First-principles data

| formula | system | functional | remark | result |
|---|---|---|---|---|
| Si₀.₅Ge₀.₅(100)-(2×1) slab with one H adsorbed on each atom of the surface dimers | reaction Si-H* + SiH3Cl → Si-SiH3* + HCl, 1.22 nm² surface unit cell | HSE06-D3(BJ)//r2SCAN+rVV10 | not checked against measurements; one random arrangement of the alloy | reaction energy from the separated reactants to the adsorbed products 0.29 eV; E(separated products) − E(separated reactants) 0.43 eV; ΔE_des (gaseous product) 0.15 eV |
| (110) face of molybdenum with a half monolayer of atomic oxygen adsorbed in threefold hollow positions (2×1 periodicity) | reaction Ru(tmm)(CO)3 → C7H5O3Ru* + H* (by C-H scission, on the surface's metal atoms; Ru(tmm)(CO)3 = tricarbonyl(trimethylenemethane)ruthenium), 1.12 nm² surface unit cell | rev-vdW-DF2//r2SCAN+rVV10 | not checked against measurements | reaction energy from the separated reactants to the adsorbed products -0.73 eV |